DFT results

clean α-Al2O3(0001), reaction Al* + NbF5(g) → [1 Nb in Al's place, with 2 F adsorbed]* + AlF3(g) at a top Al atom (originally bonded to 3 O), 1.37 nm² surface cell | RPBE//r2SCAN+rVV10 (remark: not checked against measurements) | conversion energy ΔE_conv -1.80 eV
bare (-111) surface of monoclinic HfO2, reaction Hf* + SiCl4(g) → [1 Si in Hf's place]* + HfCl4(g) at a top Hf atom (originally bonded to 6 O), 1.31 nm² surface cell | ωB97M-V//r2SCAN+rVV10 (remark: not checked against measurements) | conversion energy ΔE_conv 1.24 eV
pristine β-Ga2O3(010), reaction Ga* + SiF4(g) → [1 Si in Ga's place, with 1 F adsorbed]* + GaF3(g) at a top Ga atom (originally bonded to 3 O), 1.37 nm² surface cell | r2SCAN+rVV10 (remark: not checked against measurements; the surface is metastable, as it has a lower form) | conversion energy ΔE_conv 0.31 eV
(100)-oriented MgO with a clean surface, reaction Mg* + GeCl4(g) → [1 Ge in Mg's place, with 2 Cl adsorbed]* + MgCl2(g) at a top Mg atom (originally bonded to 5 O), 1.41 nm² surface cell | HSE06-D3(BJ)//r2SCAN+rVV10 (remark: not checked against measurements) | conversion energy ΔE_conv 0.41 eV